First-principles data

crystal; space group; theory; density of states within about 0.4 eV of the Fermi level [states/eV per atom]
Ni5Al3; Pbam; r2SCAN meta-GGA; 0.438